DFT results

With r²SCAN, we obtain for tetragonal In2GeSe(110) surface (#122) (remark: on (110), C next to In, H to In and Se) a barrier to splitting adsorbed CH4 in r2SCAN of 2.04 eV, a barrier to splitting gaseous CH4 in r2SCAN of 1.938 eV and a transition-state energy for splitting CH4 in r2SCAN of 1.94 eV.
Calculations on hexagonal molybdenum phosphide(10-11) surface with r²SCAN (remark: on the Mo side of (10−11), next to Mo) yield a barrier to splitting adsorbed CH4 in r2SCAN of 0.78 eV, a barrier to splitting gaseous CH4 in r2SCAN of 0.616 eV, an energy of CH4's fragments side by side in r2SCAN of -0.58 eV and a transition-state energy for splitting CH4 in r2SCAN of 0.62 eV.
Calculations on A15 Nb3Au(211) surface with r²SCAN (remark: on (211), next to Nb) yield a barrier to splitting adsorbed CH4 in r2SCAN of 0.49 eV, a barrier to splitting gaseous CH4 in r2SCAN of 0.165 eV, an energy of CH4's fragments side by side in r2SCAN of -0.93 eV and a transition-state energy for splitting CH4 in r2SCAN of 0.16 eV.
Calculations on chalcopyrite zinc tin arsenide(110) surface with r²SCAN (remark: on (110), C next to Sn, H to As) yield a barrier to splitting adsorbed CH4 in r2SCAN of 1.49 eV, a barrier to splitting gaseous CH4 in r2SCAN of 1.402 eV, an energy of CH4's fragments side by side in r2SCAN of -0.21 eV and a transition-state energy for splitting CH4 in r2SCAN of 1.40 eV.
With r²SCAN, we obtain for the (211) surface of Nb4CoSi (P4/mcc) (remark: on (211), next to Nb) a barrier to splitting adsorbed CH4 in r2SCAN of 0.59 eV, a barrier to splitting gaseous CH4 in r2SCAN of 0.223 eV, an energy of CH4's fragments side by side in r2SCAN of -0.63 eV and a transition-state energy for splitting CH4 in r2SCAN of 0.22 eV.
With r²SCAN, we obtain for orthorhombic antiperovskite Sr3SiO(100) surface (remark: on (100), C next to Sr, H to O and Sr) a barrier to splitting adsorbed CH4 in r2SCAN of 0.81 eV, a barrier to splitting gaseous CH4 in r2SCAN of 0.702 eV and a transition-state energy for splitting CH4 in r2SCAN of 0.70 eV.
With r²SCAN, we obtain for Heusler Ru2NbAl(110) surface (remark: on (110), next to Nb and Ru) a barrier to splitting adsorbed CH4 in r2SCAN of 0.71 eV, a barrier to splitting gaseous CH4 in r2SCAN of 0.492 eV, an energy of CH4's fragments side by side in r2SCAN of -0.30 eV and a transition-state energy for splitting CH4 in r2SCAN of 0.49 eV.
With r²SCAN, we obtain for tetragonal magnesium titanium nitride MgTi3N4(100) surface (#139) (remark: on (100), C next to Ti, H to N and Ti) a barrier to splitting adsorbed CH4 in r2SCAN of 1.32 eV, a barrier to splitting gaseous CH4 in r2SCAN of 1.226 eV and a transition-state energy for splitting CH4 in r2SCAN of 1.23 eV.